compound	symmetry	functional	calculated band gap [eV]	lab value
orthorhombic B3InO5	P212121	hybrid DFT (HSE06)	1.3	-
tetragonal Cl2Mg	P42/mnm	hybrid DFT (HSE06)	6.1	Cl2Mg (R-3m): band gap 9.2 eV
InAlTe2	I4/mcm	DFT (r2SCAN)	0.2	-
tetragonal CuFe3O11Sr4Y	I4mm	hybrid DFT (HSE06)	2.4	-
pyrope (Al2Mg3O12Si3)	-	DFT (r2SCAN)	6.1	band gap 8.7 eV (pyrope, 300 K, normal-incidence specular reflectance)
rhombohedral AcMg4N12NaZn12	R3	r2SCANh	1.2	-
Ga2GeS2	P-3m1	hybrid DFT (HSE06)	0.7	-
orthorhombic Mg14SiTe16	Cmm2	hybrid DFT (HSE06)	2.1	-
tetragonal Na2O9Si4	P-421m	r2SCAN+rVV10	5.1	-
Ca20Si8O33(CO3)3	P1	hybrid DFT (HSE06)	4.8	-
monoclinic AgBa4Cu5	P21/m	DFT (r2SCAN)	0.0	-
triclinic Al6Ba16CuNbS40Sb8	P1	HSEsol	1.7	-